Simulation summary

When substitutional Al on the Cu site at the 1/2⟨110⟩ 60° dislocation in Cu (copper) (Fm-3m) (Burgers vector 1/2⟨110⟩, line along ⟨110⟩, glide plane (111), one defect per 7.6 Å of line) is calculated with DFT (PBEsol), the nearest-neighbor distance of Al in the bulk is 2.53 angstrom and the Löwdin charge of Al in the bulk is -1.29 e.
When a C_i center in Si (elemental silicon) (in its lowest form at each charge) is calculated with HSE06 hybrid DFT, the lowest principal elastic dipole moment at charge 0 (positive sign: defect expands the lattice) is -5.0 eV, the intermediate eigenvalue of the elastic dipole tensor in charge state 0 (positive for lattice expansion) is 4.2 eV and the largest principal value of the elastic dipole tensor in charge state 0 (positive for lattice expansion) is 15.0 eV.
When an O atom (bonded to 2 In and 2 Zn; 3.31 Å from the defect) at interstitial H (charge +1; as a hydroxyl; nearest metals Zn at 2.4 Å, In at 2.5 Å, Zn at 2.8 Å, Zn at 2.9 Å and Ga at 3.2 Å) in InGaZnO4 (amorphous, low density, 4.75 g/cm³) is calculated with r2SCAN meta-GGA (remark: not checked against measurements; a learned potential made the glass; includes a lasting rearrangement of the glass; without the cell's charged background, about 0.2 eV higher per unit of positive charge; with the core hole its sign may differ), the ΔEB(O 1s, initial state) with respect to the pristine-film O average is -0.14 eV and the change in the atom's initial-state O 1s binding energy on introducing the defect is 0.01 eV.
When the reaction O-SiH(NMe2)2* + H → O-SiH(NMe2)(NMeCH2)* + H2 (hydrogen abstraction by a radical; following O-H* + SiH(NMe2)3 → O-SiH(NMe2)2* + HNMe2; the grafted Si is bonded to one O of the surface) on α-cristobalite SiO2(101) with 4.9 Q3 silanols (single Si-OH) per nm² (1.63 nm² cell) is calculated with r²SCAN+rVV10, the Bader atomic charge Q(C) of the reacting atom in the transition-state structure is 0.32 e.